Computed values

HSE06 predicts that Au incorporated on the Pt sublattice (Au_{Pt}) in BPt2 in #194 (1/16 substitution) has a ΔE_sub of 0.8 eV. PBEsol gives Pd incorporated on the Al sublattice (Pd_{Al}) in A15 triniobium aluminide (1/16 substitution) a ΔE_sub of -0.3 eV. LDA gives Sb substituting for Te (3-fold site) in In2Te3 in Cm (1 in 21) (remark: doubtful: it includes the strain energy of another functional's geometry) a ΔE_sub of 0.6 eV. PET-MAD-S 1.6 (machine-learned potential) gives Bi substituting for Si in IrPtSi in F-43m (1 in 8) a ΔE_sub of 4.6 eV. r²SCAN+rVV10+SOC gives Zn incorporated on the Ga sublattice (Zn_{Ga}) in Al2GaSb3 in #3 (1/4 substitution) (remark: doubtful: it includes the strain energy of another functional's geometry) a ΔE_sub of 0.5 eV. BLYP gives P incorporated on the O sublattice (P_{O}) (3-fold site) in silver aluminate (AgAlO2) in #33 (1/16 substitution) (remark: doubtful: it includes the strain energy of another functional's geometry) a ΔE_sub of 4.8 eV. PBEsol gives Sb incorporated on the Ge sublattice (Sb_{Ge}) (next to 3 Si and 1 Sn) in Ge6Si5Sn in #3 (1/12 substitution) (remark: doubtful) a ΔE_sub of 0.8 eV. PBEsol predicts that N incorporated on the O sublattice (N_{O}) (1-fold site) in CaO8S2Sr in #164 (1/24 substitution) has a ΔE_sub of 5.2 eV. r²SCAN+SOC gives Te incorporated on the Se sublattice (Te_{Se}) (site 1 of 3) in monoclinic arsenic triselenide (1/24 substitution) (remark: doubtful: it includes the strain energy of another functional's geometry) a ΔE_sub of 0.4 eV. HSE06 predicts that Se incorporated on the Te sublattice (Se_{Te}) in FrTe in #55 (1/16 substitution) has a ΔE_sub of -0.1 eV. HSE06 predicts that Mn incorporated on the W sublattice (Mn_{W}) in Nb6RhW in #200 (1/4 substitution) has a ΔE_sub of 1.7 eV. HSE06 predicts that La incorporated on the Hf sublattice (La_{Hf}) (6-fold site) in Ca4Hf4O11 in #6 (1/8 substitution) (remark: doubtful: two programs disagree under PBEsol) has a ΔE_sub of 1.0 eV. PBEsol predicts that W incorporated on the Pt sublattice (W_{Pt}) in hexagonal PtSn (1/16 substitution) (remark: doubtful) has a ΔE_sub of 3.2 eV. r²SCAN+D3(BJ)-ATM predicts that Sb incorporated on the Sn sublattice (Sb_{Sn}) (next to 1 Pt and 1 Sn) in PtSn3Sr3 in #2 (1/12 substitution) (remark: doubtful: it includes the strain energy of another functional's geometry) has a ΔE_sub of -0.6 eV. PBEsol gives N incorporated on the C sublattice (N_{C}) in CMo2Si2Sr in #123 (1/4 substitution) a ΔE_sub of -1.3 eV. PBEsol predicts that P substituting for N (site 2 of 4) in Ga5N4As in R3m (1 in 16) has a ΔE_sub of 1.4 eV. SCAN gives As incorporated on the S sublattice (As_{S}) in potassium hydrosulfide (KHS) in #63 (1/8 substitution) (remark: doubtful: it includes the strain energy of another functional's geometry) a ΔE_sub of 2.8 eV. PBEsol gives Ca incorporated on the La sublattice (Ca_{La}) (7-fold site) in BiLa3O7 in #63 (1/12 substitution) a ΔE_sub of 3.4 eV. r2SCAN predicts that Cr incorporated on the Mn sublattice (Cr_{Mn}) in sodium permanganate (NaMnO4) in #14 (1/4 substitution) has a ΔE_sub of -0.5 eV. MS-PBEl predicts that Bi incorporated on the W sublattice (Bi_{W}) in tetragonal tungsten trioxide in #130 (1/8 substitution) (remark: doubtful: it includes the strain energy of another functional's geometry) has a ΔE_sub of 8.1 eV. LDA predicts that P incorporated on the C sublattice (P_{C}) (next to 3 Ti and 3 Zr) in C5Ti2VZr2 in #166 (1/20 substitution) (remark: doubtful: it includes the strain energy of another functional's geometry) has a ΔE_sub of 0.5 eV. r²SCAN+D3(BJ)-ATM gives Rh incorporated on the Si sublattice (Rh_{Si}) in ilmenite-type zinc metasilicate in #148 (1/8 substitution) a ΔE_sub of 7.0 eV. LDA predicts that Ge substituting for N in Ag3NO3Se in R3c (1 in 4) (remark: doubtful: it includes the strain energy of another functional's geometry) has a ΔE_sub of -0.1 eV. PBEsol predicts that Ge incorporated on the Al sublattice (Ge_{Al}) in cubic aluminum antimonide (1/27 substitution) (remark: doubtful) has a ΔE_sub of 1.0 eV.